PbHgSe2 (R3m) / TPSS (remark: doubtful: it includes the strain energy of another functional's geometry) / heat of formation: -0.18 eV atom⁻¹
Pb4Cd2SeTe5 (P3m1) / LDA (remark: doubtful: it includes the strain energy of another functional's geometry) / heat of formation: -0.33 eV atom⁻¹